DFT results

Within DFT (PBEsol), neutral N_i in B2 SrCd (32-atom supercell) is found to have a density of states N(E) averaged over approximately E_F ± 0.4 eV of 0.714 states/eV per atom. Hf3TaW2N6 [P-6] was studied in DFT (r2SCAN), where its density of states N(E) averaged over approximately E_F ± 0.4 eV equals 0.165 states/eV per atom. N_O in zinc-blende copper monoxide (25% N-doped) was studied in revPBE, where its density of states N(E) averaged over approximately E_F ± 0.4 eV equals 0.790 states/eV per atom. Within DFT (PBEsol), W substituting for Mo (site 2 of 2) in MoN [P63/mmc] (25% W) is found to have a density of states N(E) averaged over approximately E_F ± 0.4 eV of 0.394 states/eV per atom. Within r2SCAN+rVV10, Sb_Te (next to 3 Ti) in HfTiSe2Te2 [P3m1] (1/8 substitution) is found to have a density of states N(E) averaged over approximately E_F ± 0.4 eV of 0.312 states/eV per atom. N_S (next to 3 Nb) in NbWS2Se2 [P3m1] (1/8 substitution) was studied in GFN1-xTB (tight binding), where its density of states N(E) averaged over approximately E_F ± 0.4 eV equals 0.446 states/eV per atom. As substituting for Se in ZrTiS2Se2 [P-3m1] (1 in 8) was studied in PBE+D3(BJ), where its density of states N(E) averaged over approximately E_F ± 0.4 eV equals 0.359 states/eV per atom. Within DFT-LDA, Hf4CN3 [Pm-3m] is found to have a density of states N(E) averaged over approximately E_F ± 0.4 eV of 0.251 states/eV per atom and a formation energy referenced to the Fm-3m phases of HfN and HfC of -44.66 meV/atom. ZrTi2N3 [C2/m] was studied in DFT (PBEsol), where its density of states N(E) averaged over approximately E_F ± 0.4 eV equals 0.389 states/eV per atom. Within DFT (r2SCAN), a neutral Ge interstitial in SnGe6Si [P3m1] (32-atom cell) is found to have a density of states N(E) averaged over approximately E_F ± 0.4 eV of 0.124 states/eV per atom. Neutral N_i in B20 nickel monosilicide (32-atom supercell) was studied in DFT (PBEsol), where its density of states N(E) averaged over approximately E_F ± 0.4 eV equals 0.341 states/eV per atom. Within SCAN, TiNbN2 [I41/amd] is found to have a density of states N(E) averaged over approximately E_F ± 0.4 eV of 0.442 states/eV per atom. Within rev-vdW-DF2, neutral Nb_Mo in NbMo [Cmmm] (32-atom supercell) is found to have a density of states N(E) averaged over approximately E_F ± 0.4 eV of 0.703 states/eV per atom. HfNbGe2O8 [P422] was studied in DFT (r2SCAN), where its density of states N(E) averaged over approximately E_F ± 0.4 eV equals 0.186 states/eV per atom. Within DFT (r2SCAN), AuMg3 [P63/mmc] is found to have a density of states N(E) averaged over approximately E_F ± 0.4 eV of 0.304 states/eV per atom. Within vdW-DF-cx, neutral Ta_Nb in TaNbAsP [Imm2] (36-atom supercell) is found to have a density of states N(E) averaged over approximately E_F ± 0.4 eV of 0.227 states/eV per atom. Within DFT-LDA, La2CeIr9 [R3m] (remark: doubtful: the average over energy may be far from the value at the Fermi level itself, and can even change the other way) is found to have a density of states N(E) averaged over approximately E_F ± 0.4 eV of 1.140 states/eV per atom. FeCo3PtNi3 [P-4m2] was studied in PW91, where its density of states N(E) averaged over approximately E_F ± 0.4 eV equals 1.129 states/eV per atom, its spin polarization near E_F equals -47.25 % and its highest spin magnetic moment among all atomic sites equals 2.638 μ_B. Within DFT-LDA, Ga_Si (site 2 of 2) in VSiC2 [P3m1] (1/8 substitution) (remark: doubtful: the average over energy may be far from the value at the Fermi level itself, and can even change the other way) is found to have a density of states N(E) averaged over approximately E_F ± 0.4 eV of 0.446 states/eV per atom. 4H-niobium(IV) selenide was studied in PBE+D3(BJ) (remark: doubtful), where its density of states N(E) averaged over approximately E_F ± 0.4 eV equals 0.707 states/eV per atom. C15 NaPt2 was studied in revTPSS (remark: doubtful), where its density of states N(E) averaged over approximately E_F ± 0.4 eV equals 0.405 states/eV per atom. A neutral C vacancy (next to 4 Nb and 2 Ta) in TaNbC2 [Pmma] (32-atom cell) was studied in DFT (PBEsol), where its density of states N(E) averaged over approximately E_F ± 0.4 eV equals 0.403 states/eV per atom. Mo substituting for W (site 2 of 2) in TaW3Si8 [P4/mmm] (1 in 6) was studied in LDA (VWN), where its density of states N(E) averaged over approximately E_F ± 0.4 eV equals 0.230 states/eV per atom. Within DFT (PBE), neutral Ga_i in GaCCl [P-3m1] (24-atom supercell) is found to have a density of states N(E) averaged over approximately E_F ± 0.4 eV of 0.146 states/eV per atom. Within DFT (PBEsol), neutral C_i in Nb3Sb [P42/mmc] (-2.4% biaxial strain in the (001) plane, 32-atom supercell) is found to have a density of states N(E) averaged over approximately E_F ± 0.4 eV of 0.473 states/eV per atom. Hf6C5 [C2/m] was studied in DFT (PBEsol), where its density of states N(E) averaged over approximately E_F ± 0.4 eV equals 0.233 states/eV per atom. Within DFT (PBE), CoNiGe4 [R-3m] is found to have a density of states N(E) averaged over approximately E_F ± 0.4 eV of 0.366 states/eV per atom. Sb_S (next to 3 Mo) in TiMoS4 [P-6m2] (1/16 substitution) was studied in PBE+D3(BJ), where its density of states N(E) averaged over approximately E_F ± 0.4 eV equals 0.446 states/eV per atom. Within DFT (PBEsol), neutral V_Cu in Ag3CuNi2Sn2 [Amm2] (32-atom supercell) is found to have a density of states N(E) averaged over approximately E_F ± 0.4 eV of 0.507 states/eV per atom. Within optB88-vdW, Zr_Ta in HfTaNbC3 [P3m1] (1/4 substitution) is found to have a density of states N(E) averaged over approximately E_F ± 0.4 eV of 0.282 states/eV per atom. Within DFT (PBE), Sb_Si (next to 4 C) in Si2CGe [R3m] (1/16 substitution) is found to have a density of states N(E) averaged over approximately E_F ± 0.4 eV of 0.175 states/eV per atom. Zr_W (site 1 of 2) in WMo3N4 [Cm] (1/4 substitution) was studied in DFT (r2SCAN), where its density of states N(E) averaged over approximately E_F ± 0.4 eV equals 0.381 states/eV per atom.